Calculated properties

- one Al atom on free-standing monolayer GaS with one S vacancy in the upper face, where it lands from below: r2SCAN+rVV10 (remark: this method missed its lab check) out-of-plane position relative to the sheet center plane -4.14 Å
- reaction AlH2(Me-amd)* → AlH(Me-amd)* + H* on Ir(111), Me-amd: N,N'-dimethylacetamidinate: harmonic transition-state theory on optB88-vdW//rev-vdW-DF2 (remark: the same calculation in rev-vdW-DF2 missed its lab check on barriers) log10 γ at 300 °C, γ = reaction probability per gas-surface collision 0.0
- hydroxylated monoclinic ZrO₂(-111) with 4.5 bridging OH nm⁻², reaction O-H* + MoOCl4 → O-MoOCl3* + HCl, 1.33 nm² supercell: r2SCAN+rVV10 (remark: this method missed its lab check on barriers; a lower path may exist; includes a rearrangement of the surface) activation energy Ea referenced to the adsorbed state 0.43 eV
- pair of neutral Zr and Nb atoms in vacuum, lowest-energy state found, zero impact parameter, as a function of c.m. collision energy: scalar-relativistic Hartree-Fock (remark: not checked against measurements) distance of closest approach r0 at E = 3000 eV 0.4685 Å
- SiH₃SiH₂ adsorbate on the Si termination of CoSi₂(111) with an existing SiCl adlayer (5.4 SiCl nm⁻²), surface cell area 1.12 nm²: rev-vdW-DF2 (remark: this method missed its lab check on clean surfaces; a bond is so stretched that an adsorbate may be little more than its pieces) ΔΔE_ads vs. clean surface (positive = weaker binding) 0.46 eV
- Σ5 (210)[001] symmetric tilt grain boundary of Cu3Au-type Al₃Sc with substitutional Cu on Al sites, solute coverage of 0.89 nm⁻²: r2SCAN + Landauer transport (remark: this method missed its lab check on pure metals' clean boundaries; may not be converged) additional specific resistance due to the solute 0.28 fΩ m², specific resistance (resistance × area) 1.82 fΩ m², mean probability of electron backscattering at the interface 51.1 %, Landauer conductance per unit cross-sectional area 0.2815 ×10¹⁵ S/m²
- beta-Ga₂O₃ (space group C2/m, monoclinic), V_O defect, O site with Ga coordination number 3 and average bond distance 1.87 Å, supercell moment 1 μB for charge +1, 0 μB for charge 0, metastable atomic arrangement for charge +1: r²SCAN (remark: one charge is never the lowest (negative U); such barriers missed their lab check, and real ones can be far lower) classical barrier to electron trapping by the defect in charge state +1, from configuration-coordinate curves 0.08 eV, ΔEb for e⁻ capture (Marcus), initial charge state +1 0.10 eV
- amorphous form of AlOF, reaction Al* + 3 F* + 3 Si(CH3)3(OCH3)(g) → Al vacancy + Al(OCH3)3(g) + 3 SiF(CH3)3(g) at a top Al atom (originally bonded to 4 F and 2 O), on a reconstructed surface, cell area 1.39 nm²: RPBE//r2SCAN+rVV10 (remark: r2SCAN+rVV10 missed its lab check on which materials etch; one site of one small amorphous model) overall ΔE per removed atom 2.86 eV
- gas-phase reaction Ir(acac)3 → Ir(acac)2 + acac, acac: acetylacetonato: a collision-limit estimate on ωB97M-V//PBE0-D3(BJ) (remark: not checked against measurements) upper limit of log10 k∞ (k∞ in s⁻¹) at 200 °C -12.3, upper limit of log10 k∞ (k∞ in s⁻¹) at 300 °C -6.2, upper limit of log10 k∞ (k∞ in s⁻¹) at 400 °C -2.0
- Al₂O₃ on InGaZnO₄ (both amorphous), Al atom (bonded to 4 O at 1.77 to 1.96 Å and 1 F at 1.78 Å; bonded to the added F; 3.3 Å into the amorphous Al2O3 from the interface) at an O vacancy with added 2 F (charge 0; 5.6 Å into the amorphous Al2O3 from the interface) in a stack: PBEsol ΔSCF on HSE06 geometries (remark: atoms' shifts narrowly missed their lab check; one small model of the interface; the frozen core made Al's shifts 12% off in test molecules) Al 2p BE shift vs. the same atom without the defect 0.45 eV, initial-state term of ΔEB(Al 2p) relative to the same atom in the defect-free model 0.39 eV, ΔEB^final(Al 2p), screening term only, vs. the same atom without the defect 0.06 eV
- tetragonal TiAl (space group P4/mmm, tetragonal), L10 structure, in tension along [001], other stresses relaxed: GGA-PBEsol σ_true at 1% tensile strain 1.16 GPa, σ_true at 2.5% tensile strain 2.92 GPa, σ_true at 5% tensile strain 5.86 GPa, σ_true at 7.5% tensile strain 8.68 GPa, σ_true at 10% tensile strain 11.4 GPa, σ_true at 12.5% tensile strain 14.4 GPa
- amorphous In-Ga-Zn-O (In:Ga:Zn = 5:1:3), In atom (bonded to 5 O; 2.98 Å from the defect) at an O vacancy holding one H (charge +1; as H on metal; the missing O was bonded to 1 Ga and 2 Zn; nearest metals Ga at 1.9 Å, Zn at 2.0 Å, Zn at 2.3 Å, In at 3.0 Å and Ga at 3.4 Å): r²SCAN (remark: not checked against measurements; a learned potential made the glass; without the cell's charged background, about 0.2 eV higher per unit of positive charge; with the core hole its sign may differ) initial-state In 1s core-level binding energy shift relative to the In average in the defect-free film 0.53 eV, initial-state chemical shift of the In 1s XPS binding energy from the same atom's defect-free value -0.02 eV
- low-density amorphous InGaZnO₄ (5.24 g/cm³), O atom (bonded to 2 In and 2 Ga at 1.89 to 2.63 Å), sample 4, generated by quenching, no defect introduced: r2SCAN with semicore states (remark: such values missed their lab check; a learned potential made the glass) electric quadrupole coupling constant C_Q of the O-17 nucleus 2.54 MHz
- a vacancy of W in free-standing monolayer WSSe (Janus 2H): HSE (remark: such sites, shapes and spins missed their lab check) net magnetic moment from spin at q = +1 1 Bohr magnetons, net magnetic moment from spin at q = 0 0.0 Bohr magnetons, net magnetic moment from spin at q = -1 1 Bohr magnetons
- uncovered (110) face of tungsten, O atom (in CO; bonded to C, and to 2 W of the surface) of the adsorbed product of the step Mo(CO)6 → Mo(CO)5* + CO*, 0.88 nm⁻² coverage: r2SCAN ΔSCF on r2SCAN+rVV10 geometries (remark: its lab check passed, but had no case like this; the product may have lower forms) EB(O 1s) (EF = 0, calibrated to one experimental line) 531.84 eV
- pristine Si(001)(2×1), band of the As-H stretch of AsH2 bonded to Si (the lower in wavenumber of 2 such; one mode per cell) at the reacting site after the step AsH3(g) → AsH2* + H* (at neighbouring atoms of two dimers in one row (bare Si and bare Ge)), cell area 2.4 nm²: rev-vdW-DF2 (remark: the product may have lower forms) harmonic frequency 2018 cm-1
- polar orthorhombic (Pca21) ZrO2 with uncompensated vacancies on 6.25% of the O sites, stress-free, Zr32O60 cell: GGA-PBEsol (remark: not checked against measurements) bulk modulus K (VRH) 186 GPa, Hill shear modulus, GH 97 GPa
- interstitial F in amorphous In-Ga-Zn oxide (In:Ga:Zn = 1:1:2), charge -1, as a fluoride ion, with F bonded to In at 2.15 Å, In at 2.19 Å, Zn at 2.20 Å, In at 2.28 Å: r²SCAN (remark: a learned potential made the glass) highest harmonic vibrational frequency of the defect atoms (host fixed) 437 cm-1, Bader effective charge of that F -0.79 e
- reaction SiOH* → OH* + Si* on Si-terminated tetragonal MoSi2(112): harmonic transition-state theory on optB88-vdW//rev-vdW-DF2 (remark: the same calculation in rev-vdW-DF2 missed its lab check on barriers; the surface itself rearranges) log10 of the rate constant of the forward reaction in s⁻¹ at 200 °C 6.1, log10 of the rate constant of the forward reaction in s⁻¹ at 300 °C 7.2, log10 of the rate constant of the forward reaction in s⁻¹ at 400 °C 8.0
- abstraction Zn(CH₃)₂(g) + CH₃(g) → Zn(CH₂)(CH₃)(g) + CH₄(g): ωB97X-D3(BJ) distance between the C and H atoms of the reacting bond in the first reactant 1.10 Å, C-H Mayer BO (reacting bond, reactant 1) 0.96, net charge on the Zn atom in reactant 1 by Hirshfeld partitioning 0.48 e, Hirshfeld charge q(C) at the first reactant's reaction site -0.32 e
- abstraction reaction WCl₆ + H → WCl₅ + HCl in the gas phase: r2SCAN-D4//ωB97X-D3(BJ) (remark: the same calculation in ωB97M-V missed its lab check on transition metals' reaction enthalpies; strong spin-orbit coupling is left out) ΔHr(T = 298 K) -179.4 kJ/mol
- pristine (-111) facet of monoclinic-phase HfO₂, ordered monolayer of the phosphonic acid C11H25O4P (R-PO(OH)2 → RPO3H* + H*, R = 11-hydroxyundecyl, H* on a surface anion), 4.58 molecules per square nanometre, with 2 in the computational cell: rev-vdW-DF2 (remark: this kind of calculation missed its lab check; such tilts were far too large; a proton has passed between the heads, so the equation gives their average form) mean tilt angle θ of the tails relative to the surface normal 36 deg
- gaseous CF3: PBE0-D3(BJ) central-atom-to-ligand C-F distance 1.313 Å, intrinsic atomic orbital partial charge on the central carbon 0.79 e, QTAIM atomic charge q(C) at the central atom 1.95 e
- Hf-substituted brookite TiO₂ (5 Hf replacing Ti per 8 formula units), single quasirandom configuration, fully relaxed at zero pressure: r2SCAN+rVV10 (remark: this method missed its lab check; these methods wrongly put other TiO2 phases below rutile; the brookite cell's phonons weren't tested) relative phase energy E − E(rutile) 0.0 meV per formula unit